r²SCAN+rVV10 predicts that tetragonal Ta₆VRu in I4/mmm, no. 139 has a density of states within about 0.4 eV of the Fermi level of 0.932 states/eV per atom.
DFT (PBEsol) gives MgZn4S4Te in R3m a lowest optical phonon at the zone centre (negative if imaginary) of 32.87 cm⁻¹.
optB86b-vdW gives a (110)-oriented slab of MgInSnBi (thickness ≈ 7 Å, indices referred to the ordered cell, Pb substituted for the outermost In) a calculated band gap of 0.00 eV.
DFT (PBEsol) predicts that La substituting for Ca in CaPdCuZn in R3m (1 in 8) has a density of states within about 0.4 eV of the Fermi level of 0.422 states/eV per atom.
DFT (LDA) predicts that the (11-20) facet of hexagonal IrCo in P-6m2, no. 187 (slab thickness = 6.6 Å) has a net magnetic moment of 0.96 μB per atom.
DFT (PBEsol) predicts that the (110) facet of tetragonal ordered Sr₁.₅Ca₀.₅Zn in P4mm, no. 99 (slab thickness = 10.9 Å) has a surface energy of 0.52 J/m².
DFT (LDA) gives the point defect Hf_Cu× (site 3 of 5) in orthorhombic YHfCu₁₀ in Pmmm, no. 47 (24-site supercell) a density of states within about 0.4 eV of the Fermi level of 0.551 states/eV per atom.
hybrid DFT (HSE06) predicts that rhombohedral Fr₃K₂AgP₂ in R-3m, no. 166 has a calculated band gap of 1.32 eV.
vdW-DF-cx gives tetragonal Hf₂MoPd in P4/mmm, no. 123 (remark: doubtful: it includes the strain energy of another functional's geometry) a formation energy of -0.46 eV per atom.
PET-OMat-S (machine-learned potential) predicts that the (010) facet of monoclinic Cr₃Pd₇ in C2/m, no. 12 (slab thickness = 7.7 Å) (remark: not the ground state) has a surface energy of 1.69 J/m².
PBEsol+DMFT predicts that the point defect Hg_In (site 1 of 2) in tetragonal Ti₂In₅ in P4/mbm, no. 127 (1 out of 20) has a largest lasting moment of a d shell in the paramagnet of 0.459 μB and a largest instantaneous moment of a d shell of 1.721 μB.
hybrid DFT (HSE06) gives Zn substituting for Al in Nb3Al2C in P4132 (6.25% Zn) a calculated gap between filled and empty levels of 0.000 eV.
MS-PBEl gives monoclinic Hf₂Pd₂Te₇Cl in C2/m, no. 12 (dopants close together) a density of states within about 0.4 eV of the Fermi level of 0.403 states/eV per atom.
hybrid DFT (HSE06) gives the (010) facet of orthorhombic MgZn₂S₃ in Imm2, no. 44 (slab thickness = 17.4 Å) an ionization potential of 7.13 eV.
hybrid DFT (HSE06) gives the point defect Ag_Pt (site 1 of 2) in tetragonal FePt₃ in P4/mmm, no. 123 (1 out of 24) a density of states within about 0.4 eV of the Fermi level of 0.439 states/eV per atom, a net spin moment of the cell of 0.000 μB and a largest spin moment on one atom of 3.900 μB.
SevenNet-0 (machine-learned potential) predicts that ZrPdSn in P63/mmc (remark: without LO-TO splitting) has a highest zone-center phonon frequency of 172 cm⁻¹.
DFT (PBEsol) gives cubic Sc₄P₃N in Pm-3m, no. 221 (remark: doubtful: the cell and its end members may not have kept one structure) an energy of mixing from ScN and ScP in the Fm-3m structure of 266.4 meV/atom.
DFT (r2SCAN) predicts that the (11-20) facet of rhombohedral ScVO₃ in R-3, no. 148 (slab thickness = 5.1 Å) has a mean distance to the nearest neighbour of 1.924 Å, a distance between the film's outermost nuclei of 4.327 Å and a shortest distance between two atoms of 1.747 Å.
rev-vdW-DF2 predicts that the (100) facet of tetragonal LaIrRhAs₂ in P4/nmm, no. 129 (slab thickness = 8.6 Å) has a work function of 4.17 eV.
r²SCAN+D4+SOC gives rhombohedral K₂Na₂HgAs₂ in R-3m, no. 166 a formation energy of -0.51 eV per atom.
hybrid DFT (HSE06) gives In substituting for Ag in Mg3Ag2Ga9 in C2/m (1 in 4) a density of states within about 0.4 eV of the Fermi level of 0.284 states/eV per atom.
DFT (PBEsol) gives tetragonal Y₂FeAl₄Ga₂ in I4/mmm, no. 139 a net magnetic moment of 0.13 μB per atom.
HISS gives a (110)-oriented slab of Al₂SbBi (~9 Å thick, outermost Bi replaced by P) an electron affinity of 4.01 eV.
DFT (r2SCAN) predicts that the point defect Ga_Ir× in tetragonal Mn₂IrCo₃Ga₂ in P-4m2, no. 115 (32-site supercell) has a density of states within about 0.4 eV of the Fermi level of 0.567 states/eV per atom, a spin polarisation near the Fermi level of 13.89 %, a net spin moment of the cell of 37.67 μB and a largest spin moment on one atom of 3.277 μB.
HSE12s predicts that the (101) facet of tetragonal Ta₃B₂ in P4/mbm, no. 127 (slab thickness = 8.7 Å) has a density of states within about 0.2 eV of the Fermi level of 0.364 states/eV per atom.
mBEEF gives tetragonal SrCaTi₂O₆ in I-42m, no. 121 (remark: doubtful: the cell and its end members may not have kept one structure) an energy of mixing from CaTiO3 and SrTiO3 in the I4/mcm structure of 8.563 meV/atom.
r²SCAN+SOC gives rhombohedral La₄Zn₃Ga in R-3m, no. 166 (remark: doubtful: it includes the strain energy of another functional's geometry) a formation energy of -0.41 eV per atom.
PET-OMat-S (machine-learned potential) predicts that the (110) facet of C54 titanium disilicide in Fddd, no. 70 (slab thickness = 6.2 Å) has a surface energy of 1.94 J/m².
GAM gives the point defect Sr_Sn× (5-fold site) in tetragonal Sr₂Au₄AgSn₃ in P-4m2, no. 115 (30-atom supercell, referenced to the pure elements) (remark: doubtful: it includes the strain energy of another functional's geometry) a formation energy of 0.98 eV.
mBEEF predicts that the (100) surface of YCu2Ga2 in P4/nmm (4.0 Å film) has a density of states within about 0.2 eV of the Fermi level of 0.722 states/eV per atom.
hybrid DFT (HSE06) gives monoclinic Sn₂Pt₂SSe₇ in Cm, no. 8 (remark: doubtful) a mean electron effective mass of 0.48 electron masses.
r²SCAN+rVV10 gives monoclinic AuHgS in C2/m, no. 12 a calculated smallest direct gap of 1.035 eV.